Calculated properties

Cs₄KCd₃F₁₂ [No. 229] by DFT (r2SCAN) -> field gradient's asymmetry (Cd) 0.00
ScZrGe [No. 139] by DFT (r2SCAN) -> states at the Fermi level 0.90 per eV per atom
CrAs₃ [No. 204] by DFT (r2SCAN) -> site moments (Cr) 2.77 μB, site moments (As) -0.04 μB
Ba₃As₂S₈ [No. 164] by r²SCAN+rVV10 -> distance to the next valence band 0.21 eV
AlRhO₄ [No. 109] by DFT (r2SCAN) -> mean Bader basin volume (Al) 3.2 Å³, mean Bader basin volume (Rh) 10.1 Å³, mean Bader basin volume (O) 11.2 Å³
TlBeSbCl6 [P3] by hybrid DFT (HSE06) -> calculated least direct gap 4.78 eV, calculated band gap with spin-orbit coupling 4.55 eV, calculated least direct gap with spin-orbit coupling 4.61 eV
Nb3AsP6O24 [R3] by DFT (r2SCAN) -> mean Bader charge (Nb) 3.03 e, mean Bader charge (As) 2.04 e, mean Bader charge (P) 3.91 e, mean Bader charge (O) -1.44 e
La₃AcCu₂O₈ [No. 99] by r²SCAN+U -> mean Bader charge (La) 2.11 e, mean Bader charge (Cu) 1.03 e, mean Bader charge (Ac) 2.22 e, mean Bader charge (O) -1.33 e